GaN(10-10), with one F on each top Ga and one H on each top N, Cl atom (in Cl4Hf; bonded to Hf; accepting an H bond from N; one of 3 alike) of reacted HfCl4 (turned into Cl4FHf (with F from the slab, on F and Ga)), coverage 1.01 per nm²
functional: r2SCAN ΔSCF on r2SCAN+rVV10 geometries
remark: not checked against measurements; other products may be lower
Cl 2p3/2 binding energy minus that of Cl bonded to Hf in gaseous HfCl₄: -1.87 eV
Cl 2p3/2 BE shift, initial-state part (reference: Cl bonded to Hf in gas-phase HfCl₄): -0.77 eV
Cl 2p3/2 BE shift due to final-state effects, referenced to Cl bound to Hf in HfCl₄ vapor: -1.10 eV

amorphous SiO2 with 4.1 OH per nm², Cl atom (bonded to Nb; Cl-Nb 2.26 Å) of intact adsorbed NbCl5, coverage 0.69 per nm²
functional: PBEsol ΔSCF on r2SCAN+rVV10 geometries
remark: not checked against measurements; one small patch, and a learned potential made the glass; the surface is metastable, as it has a lower form
Cl 2p3/2 core-level shift vs. the mean of the 5 Cl atoms bonded to Nb in gas-phase NbCl₅: -0.84 eV

β-Si₃N₄ (0001) facet functionalized with NH₂ at 6.0/nm² and NH at 6.0/nm², Cl atom (in a molecule with no bond to the surface; bonded to Hf; one of 2 alike) of intact adsorbed HfCp2Cl2, coverage 0.67 per nm²
functional: HSE06 ΔSCF on r2SCAN+rVV10 geometries
remark: not checked against measurements
core-level Cl 2p3/2 binding-energy shift (relative to Cl bonded to Hf in gaseous HfCp2Cl2): -1.09 eV

(2×2)-O/Ru(0001) (0.25 ML, hcp hollow), Cl atom (bonded to Si, and to Ru of the surface) of intact adsorbed SiMeCl3, coverage 0.99 per nm²
functional: PBEsol ΔSCF on r2SCAN+rVV10 geometries
remark: not checked against measurements; at best metastable, as a reacted form is lower
core-level Cl 2p3/2 binding-energy shift (relative to Cl bonded to Si in gaseous SiMeCl3, after adding the adsorbate-free surface's work function): -1.04 eV

uncovered (111) face of rhodium, Cl atom (in Cl2OW; bonded to W, and to Rh of the surface) of reacted WOCl4 (split into Cl2OW (on Rh) and 2 × Cl (on Rh)), coverage 1.01 per nm²
functional: PBEsol ΔSCF on r2SCAN+rVV10 geometries
remark: not checked against measurements; other products may be lower
BE(Cl 2p3/2) + Φ(adsorbate-free surface) − BE(Cl 2p3/2, Cl bonded to W in WOCl₄ gas): -1.87 eV

fluorinated monoclinic HfO₂(1̄11) with a surface F density of 18.3 × 10¹⁴ cm⁻², Cl atom (bonded to Ti, and to Hf of the surface) of intact adsorbed TiCl4, coverage 0.76 per nm²
functional: PBEsol ΔSCF on r2SCAN+rVV10 geometries
remark: not checked against measurements; the surface is metastable, as it has a lower form; partly dissociated, with a bond stretched by over 18%; a bond of the surface opens
Cl 2p3/2 binding energy minus that of Cl bonded to Ti in gaseous TiCl₄: -0.72 eV

uncovered (111) face of platinum, Cl atom (in Cl2Ti; bonded to Ti; one of 2 alike) of the adsorbed product of the step TiCl3* → TiCl2* + Cl* (earlier: TiCl4 dissociates at its bond to Cl), coverage 0.94 per nm²
functional: PBEsol ΔSCF on r2SCAN+rVV10 geometries
remark: not checked against measurements; the program warned about the relaxation's electronic state; the product may have lower forms
BE(Cl 2p3/2) + Φ(adsorbate-free surface) − BE(Cl 2p3/2, Cl bonded to Ti in TiCl₄ gas): -2.24 eV

clean monoclinic ZrO₂(1̄11) slab, Cl atom (bonded to Ta; Cl-Ta 2.31 Å; one of 2 alike) of intact adsorbed TaCl5, coverage 0.75 per nm²
functional: PBEsol ΔSCF on r2SCAN+rVV10 geometries
remark: not checked against measurements
Cl 2p3/2 core-level shift vs. the mean of the 5 Cl atoms bonded to Ta in gas-phase TaCl₅: -1.91 eV

uncovered (111) face of iridium, Cl atom (bonded to Ge) of intact adsorbed GeCl4, coverage 0.98 per nm²
functional: r2SCAN ΔSCF on r2SCAN+rVV10 geometries
remark: not checked against measurements; partly dissociated, with a bond stretched by over 18%; at best metastable, as a reacted form is lower; a charge-transfer final state, so the main line may lie higher
BE(Cl 2p3/2) + Φ(adsorbate-free surface) − BE(Cl 2p3/2, Cl bonded to Ge in GeCl₄ gas): -2.82 eV
electronic relaxation part of the work-function-corrected chlorine 2p3/2 XPS shift vs. Cl attached to Ge in GeCl₄ vapour (Φ of the adsorbate-free surface added): -2.55 eV

clean (100) surface of TiN, Cl atom (bonded to Si, and to Ti of the surface; Cl-Si 2.35 Å, Cl-surface Ti 2.52 Å; one of 2 alike) of intact adsorbed SiMeCl3, coverage 0.86 per nm²
functional: PBEsol ΔSCF on r2SCAN+rVV10 geometries
remark: not checked against measurements; at best metastable, as a reacted form is lower
core-level Cl 2p3/2 binding-energy shift (relative to Cl bonded to Si in gaseous SiMeCl3, after adding the adsorbate-free surface's work function): -3.90 eV